Simulation summary

wurtzite AlN (space group P6₃mc), pair made of a Zr atom occupying an Al lattice site and a Hf atom occupying an Al lattice site, ground-state structure at each charge state q; HSE (remark: not checked against measurements); relaxation volume (charge -1, Fermi level at the valence band top): 18.5 Å³; relaxation volume (charge -1, Fermi level at the conduction band bottom): 11.5 Å³; slope of the formation energy with tensile biaxial strain in the (001) plane (charge -1, Fermi level at the valence band top): -646 meV/%; slope of the formation energy with tensile strain under uniaxial stress along [100] (charge -1, Fermi level at the valence band top, minimum over orientations): -258 meV/%; slope of the formation energy with tensile strain under uniaxial stress along [100] (charge -1, Fermi level at the valence band top, maximum over orientations): -215 meV/%
rutile TiO₂ (space group P4₂/mnm), Au atom occupying a Ti lattice site, total magnetic moment 1 μB for q = -2 and 0 μB for q = -3, metastable configuration at q = -2; HSE (remark: depends on the cell's size; a lower state was found; such values missed their lab check); relaxation energy (charge -2, from the geometry of charge -3): 0.75 eV; Huang Rhys factor (charge -2, from the geometry of charge -3): 17; effective phonon energy (charge -2, along the -2/-3 configuration coordinate): 36 meV; relaxation energy (charge -3, from the geometry of charge -2): 0.69 eV; Huang Rhys factor (charge -3, from the geometry of charge -2): 17; effective phonon energy (charge -3, along the -2/-3 configuration coordinate): 30 meV
Mo(110) surface with θ_O = 0.5 ML in threefold hollow sites and (2×1) order, one impact of a neutral 15 eV Ar atom, incident along the surface normal, aim point 0.1 Å from the topmost Mo, trajectory 1.77 Å from one O (1.1 Å above the top) and 1.78 Å from another O (1.1 Å above the top), T = 0 K; r2SCAN molecular dynamics (remark: not checked against measurements; one trajectory, not a mean); number of the slab's bonds left broken: 0.00
Ho-doped m-Hf₀.₅Zr₀.₅O₂ (P21/c), 18.8 cat% Ho, with 4.69% compensating O vacancies, unstressed, disorder represented by a single Hf₁₃Zr₁₃Ho₆O₆₁ quasirandom cell; HSE06 on r2SCAN+rVV10 geometries (remark: not checked against measurements; the polar phase is strongly distorted; a more distorted form of the stress-free polar phase is lower); energy relative to the polar Pca21 phase: -34.0 meV per formula unit
monoclinic ZrO₂ (space group P2₁/c), pair made of a Sc atom occupying a Zr lattice site and a Ga atom occupying a Zr lattice site, charge -1, spin 1/2, about C1 symmetry, nucleus: Zr with 7 O at 2.05 to 2.29 Å, 4.75 Å from the atom with the most spin; PBEsol on HSE06 geometries (remark: this charge is never the stable one; the isotropic part lacks core polarization); axial ⁹¹Zr hyperfine coupling b (A∥ = a + 2b): -0.74 MHz
wurtzite GaN (space group P6₃mc), pair made of an O atom occupying a N lattice site and a Cd atom occupying a Ga lattice site, charge 0, atom: O with 3 Ga at 1.95 to 1.97 Å and 1 Cd at 2.28 Å, part of the defect; r2SCAN ΔSCF (remark: such values missed their lab check); core-level O 1s binding-energy shift (relative to O on N's site at charge +1): -0.77 eV; initial-state part of the O 1s shift (relative to O on N's site at charge +1): -0.86 eV; final-state (screening) part of the O 1s shift (relative to O on N's site at charge +1): 0.09 eV
TiN(111) slab capped by a complete O plane in place of the next N plane, with one O–H bond per three capping O atoms, Ta atom (bonded to H and 5 Cl) of intact adsorbed TaCl5, adsorbate coverage of 1.08 per nm²; r2SCAN ΔSCF on r2SCAN+rVV10 geometries (remark: not checked against measurements; an idealized termination; a bond of the surface opens; less sure for a transition metal in a compound); core-level Ta 4f7/2 binding-energy shift (relative to Ta bonded to 5 Cl in gaseous TaCl5, after adding the adsorbate-free surface's work function): -5.04 eV; initial-state part of the Ta 4f7/2 shift (relative to Ta bonded to 5 Cl in gaseous TaCl5, after adding the adsorbate-free surface's work function): -1.37 eV; final-state (screening) part of the Ta 4f7/2 shift (relative to Ta bonded to 5 Cl in gaseous TaCl5, after adding the adsorbate-free surface's work function): -3.67 eV
Pt2Al3 (space group P-3m1), N at a vacancy of Pt near Pt on Al's site, replacing one 1a Al atom; LAK + defect scattering theory (remark: not checked against measurements); residual resistivity in the dilute limit (averaged over directions): 59.8 μΩ cm per at.%
N₂ adsorbed on F-terminated Si(100)-(2×1) with one F per dimer atom, 0.85 intact molecules per nm²; r2SCAN+rVV10; shortest nonbonded distance from adsorbate N to surface F: 2.92 Å; largest change in N-N bond length on adsorption: 0.000 Å
ZB GaAs, pair made of a vacancy on the As sublattice and a Si atom occupying an As lattice site, charge +1, spin 1/2, about Cs symmetry, nucleus: As with 4 Ga at 2.45 to 2.48 Å, 2.46 Å from the atom with the most spin, mean of 2 alike; PBEsol on HSE06 geometries (remark: this charge is never the stable one); quadrupole coupling eQVzz/h of ⁷⁵As: 29.7 MHz; net spin on the atom (in its Voronoi cell): 0.036 electrons
pristine (111) facet of Al, ordered monolayer of the carboxylic acid C7HF5O2 (R-COOH → RCOO* + ½ H2, R = pentafluorophenyl), 2-molecule cell, 3.63 molecules/nm²; rev-vdW-DF2 (remark: this kind of calculation missed its lab check; such changes were mostly too negative; a thicker slab binds a little more weakly); change in work function on coating: 0.11 eV
H_i defect in amorphous Ga-Zn oxide, cation ratio Ga:Zn = 1:1, realization no. 8 of the 162-atom cell; HSE06 (relaxed in HSE06) + transition-state theory with r2SCAN prefactors (remark: a learned potential made the glass; the activation energy is too high, to judge by measurements); log10 of the defect's diffusivity in cm²/s (charge +1, at 100 °C): -15.6
the aqueous cleavage of the Ge-Ge bond of GeH2(GeH3)-GeH3 (a cluster model of germanium) by OH⁻, 4 further explicit waters, etchant at 1 mol/L, direct path with no adduct; ωB97M-V/SMD//B3LYP-D4 (remark: this method missed its lab check; ωB97M-V's barriers for Ge and SiGe are far above those from measured etch rates); gas-phase electronic part of the Gibbs energy barrier at 25 °C: 18.6 kJ/mol; continuum solvation part of the Gibbs energy barrier at 25 °C: 49.1 kJ/mol; zero-point part of the Gibbs energy barrier at 25 °C: -7.2 kJ/mol; thermal enthalpy part of the Gibbs energy barrier at 25 °C: 1.9 kJ/mol; entropic (-TΔS) part of the Gibbs energy barrier at 25 °C: 47.0 kJ/mol
(101)-oriented alpha-cristobalite SiO₂ with a silanol number of 4.9 OH/nm2 (all single silanols), reaction O-SiH(NMe2)2* + H2O → O-Si(NMe2)2(OH)* + H2 (co-reactant's ligand exchange; following O-H* + SiH(NMe2)3 → O-SiH(NMe2)2* + HNMe2; the grafted Si is bonded to one O of the surface), simulation box cross-sectional area: 1.63 nm2; transition-state theory on r2SCAN+rVV10 (remark: this method missed its lab check on barriers; a higher saddle may lie on the way); log10 of the rate of crossing the barrier in s⁻¹ (from the gas at 1 Torr, per free site, 100 °C): -10.0; log10 of the rate of crossing the barrier in s⁻¹ (from the gas at 1 Torr, per free site, 200 °C): -7.6; log10 of the rate of crossing the barrier in s⁻¹ (from the gas at 1 Torr, per free site, 300 °C): -6.1; log10 of the rate of crossing the barrier in s⁻¹ (from the gas at 1 Torr, per free site, 400 °C): -5.0; log10 of the rate constant of crossing the barrier in s⁻¹ (from the adsorbed state, 100 °C): -7.8; log10 of the rate constant of crossing the barrier in s⁻¹ (from the adsorbed state, 200 °C): -3.6
monoclinic HfO₂ (space group P2₁/c), pair made of a vacancy on the O sublattice and a Nb atom occupying a Hf lattice site, charge -1, spin 1, on the O site with 4 Hf at a mean 2.20 Å, about C1 symmetry, nucleus: Hf with 6 O at 2.00 to 2.27 Å, 3.28 Å from the atom with the most spin; r2SCAN on HSE06 geometries (remark: hardly checked against measurements for such a metal; the isotropic part lacks core polarization); isotropic ¹⁷⁷Hf hyperfine coupling a: -12.5 MHz; axial ¹⁷⁷Hf hyperfine coupling b (A∥ = a + 2b): -0.97 MHz
GaInZnO₄ (space group R3m), Be atom occupying a Ga lattice site, ordered model, q = -1, n_def = 1×10²⁰ cm⁻³, without phonon-carrier scattering; r2SCAN + T-matrix and Boltzmann transport (remark: this method missed its lab check on dopants that give free carriers; the defect's scattering is probably a little low; the real, disordered material conducts heat much less well); mean phonon-defect scattering rate (1 THz): 0.36 ns⁻¹; mean phonon-defect scattering rate (1.5 THz): 2.5 ns⁻¹